Simulation summary

[HSE] monoclinic HfO2, cobalt replacing hafnium (Co(Hf)), charge 0, spin 5/2, about C1 symmetry, nucleus: O with 1 Co at 2.06 Å and 3 Hf at 2.12 to 2.22 Å, 2.06 Å from the atom with the most spin (remark: a lower, rearranged state exists): ¹⁷O A-tensor eigenvalue of smallest magnitude = -7.18 MHz, ¹⁷O HFC principal value Aii (second largest in magnitude) = -8.39 MHz, ¹⁷O HFC principal value Aii (greatest in magnitude) = -16.7 MHz, core-polarization contribution to the ¹⁷O isotropic hyperfine coupling constant = 2.30 MHz
[HSE] α-quartz SiO2 (#154), germanium replacing silicon next to interstitial oxygen (Ge(Si)–O(i)), charge -1, spin 1/2, about C1 symmetry, nucleus: O with 1 Si at 1.60 Å and 1 Ge at 1.76 Å, 2.65 Å from the atom with the most spin: ¹⁷O A-tensor eigenvalue of smallest magnitude = 5.57 MHz, ¹⁷O HFC principal value Aii (second largest in magnitude) = 5.92 MHz, ¹⁷O HFC principal value Aii (greatest in magnitude) = 6.72 MHz, core-polarization contribution to the ¹⁷O isotropic hyperfine coupling constant = -0.38 MHz